Simulation summary

Formula	Symmetry	Theory	Magnetization M [μB per atom]
VOF₃	Cmcm, orthorhombic	r2SCAN+U+rVV10	0.0